Simulation summary

Task: estimate the HSE06+D3(BJ)-ATM+SOC result for ZnTiCS in R3m.
Answer: calculated band gap Eg 1.15 eV

Task: estimate the DFT-LDA result for HfSSe in P21/m (+1.6% uniaxial strain along [001]).
Answer: total energy per atom referenced to zero strain 1.916 meV atom⁻¹ and uniaxial stress (+ tensile, − compressive) 2.011 GPa

Task: estimate the HSEsol result for a nanosheet of FeMnSSe (-2.4% uniaxial strain in its plane, at right angles to a shortest lattice vector) (remark: doubtful).
Answer: magnetic moment 0.25 μB/atom

Task: estimate the DFT (PBE) result for CoRu7 in Pmmm, orthorhombic (+0.8% biaxial strain in the (001) plane).
Answer: electronic DOS in a window of about ±0.2 eV centered on the Fermi energy 1.226 states/eV per atom, electron spin polarization in an energy window around EF -6.90 %, highest spin magnetic moment among all atomic sites 1.105 μB, total energy per atom referenced to zero strain 3.014 meV atom⁻¹ and mean in-plane stress (negative in compression) 4.705 GPa

Task: estimate the optB88-vdW result for ReMoW2S8 in Cm, monoclinic (remark: doubtful: it includes the strain energy of another functional's geometry).
Answer: E_f -0.93 eV per atom

Task: estimate the DFT (PBE) result for Cs2Au2I3Cl3 in Fmm2.
Answer: calculated band gap Eg 0.62 eV

Task: estimate the DFT (PBE) result for rock-salt iron mononitride (remark: not the ground state).
Answer: calculated band gap Eg 0.00 eV

Q: What does SCAN give for lead zirconate titanate 50/50 in P4mm, tetragonal (-3% uniaxial strain along [110], other dimensions held) (remark: doubtful)?
A: The electron effective mass is 0.78 m₀.

Q: What does DFT (PBE) give for ordered Mg0.4Zn0.6O in R-3m, rhombohedral (-1% uniaxial strain along [11-20])?
A: The hole effective mass (harmonic mean over directions) is 1.206 m₀, the total energy per atom referenced to zero strain is 0.738 meV atom⁻¹ and the uniaxial stress (+ tensile, − compressive) is -2.240 GPa.

Task: estimate the HSE06@PBE result for MgGe2ZnO4 in P3m1, trigonal.
Answer: calculated band gap Eg 1.81 eV

Q: What does PBEsol+D3(BJ) give for ordered In0.75Ga0.25N in Pm, monoclinic (+2% biaxial strain in the (001) plane, other dimensions held)?
A: The calculated band gap Eg is 0.00 eV.

Q: What does DFT (PBEsol) give for NiCo2Si6 in Cmcm, orthorhombic?
A: The ρ_calc is 5.056 g/cm³, the mean nearest-neighbour (NN) spacing is 2.297 angstrom, the cell parameter a is 5.326 angstrom, the b is 15.99 angstrom and the unit-cell parameter c is 5.322 angstrom.

Task: estimate the DFT (PBEsol) result for ZnHgSTe in P3m1, trigonal.
Answer: E_f -0.26 eV per atom

Task: estimate the RPBE+D3 result for a nanosheet of InSbSeTe2.
Answer: calculated minimum vertical band gap 0.723 eV

Task: estimate the MACE-MPA-0 (machine-learned potential) result for caesium dichloroiodide in R-3m, rhombohedral (+3% shear strain between [0001] and [1-100]).
Answer: total energy per atom referenced to zero strain 0.417 meV atom⁻¹ and shear stress 0.113 GPa

Q: What does r2SCAN meta-GGA give for AuTh in Cmcm, orthorhombic (+3% biaxial strain in the (001) plane, other dimensions held)?
A: The mean nearest-neighbour (NN) spacing is 3.057 angstrom, the shortest Au–neighbor distance in the first coordination shell is 2.968 angstrom and the longest Au–X distance (X = first-shell neighbor) is 3.370 angstrom.

Q: What does PET-OMat-S (machine-learned potential) give for ordered Hf0.25Ti0.75O2 in C2/m, monoclinic (+3.6% biaxial strain in the (001) plane, other dimensions held)?
A: The total energy per atom referenced to zero strain is 42.26 meV atom⁻¹ and the mean in-plane stress (negative in compression) is 15.70 GPa.

Task: estimate the DFT-LDA result for ordered Sc0.5In0.5N in C2/m, monoclinic (+0.5% biaxial strain in the (001) plane) (remark: doubtful).
Answer: hole effective mass (harmonic mean over directions) 0.580 m₀

Task: estimate the revPBE result for TiSnC2 in R-3m, rhombohedral (-1.2% biaxial strain in the (0001) plane).
Answer: calculated band gap Eg 0.00 eV

Q: What does PBE+D3(BJ) give for Li4AgInSn2 in R-3m?
A: The electronic DOS in a window of about ±0.2 eV centered on the Fermi energy is 0.313 states/eV per atom.

Task: estimate the DFT (PBEsol) result for Nb2TaNa3O9 in Amm2, orthorhombic.
Answer: calculated band gap Eg 2.08 eV

Task: estimate the PET-OMAD-S (machine-learned potential) result for ordered Ga0.4Al0.6As in R3m, rhombohedral (remark: without LO-TO splitting).
Answer: highest phonon wavenumber at q = 0 (without LO–TO splitting) 372 cm-1

Q: What does RPBE give for CdMnTe2 in Cm?
A: The magnetic moment is 0.00 μB/atom.

Q: What does r2SCAN meta-GGA give for HfRu2N3 in P-3m1?
A: The ρ_calc is 11.44 g/cm³, the mean nearest-neighbour (NN) spacing is 2.159 angstrom, the cell parameter a is 3.246 angstrom, the unit-cell parameter c is 6.723 angstrom and the ⟨dNN⟩ (Ru site, 6-fold coordination) is 2.163 angstrom.